## rhodium(001)/fluorite-type lead fluoride (110) interface
r²SCAN+rVV10 results
remark: this method failed a lab check: a work of adhesion's change between two substrates
interface separation energy: 0.860 J/m^2
work of adhesion (lesser of the work of separation and twice the metal surface energy): 0.856 J/m^2
equilibrium contact angle: 136 deg

## C49 zirconium disilicide (001)/zircon-type hafnium silicate (110)
r²SCAN+rVV10 results
remark: this method failed a lab check: work of separation
work of separation per unit area: 0.924 J/m^2

## two-layer PtTeSe
r²SCAN+rVV10 results
remark: this method failed a lab check: work of separation
separation energy per unit area: 0.384 J/m^2

## tetragonal SrCu$_{2}$O$_{2}$(101)/tetragonal copper gallium sulfide (101)
r²SCAN+rVV10 results
work of separation per unit area: 1.55 J/m^2
shortest interatomic distance across the interface: 1.85 Å
interface dipole potential: -2.67 eV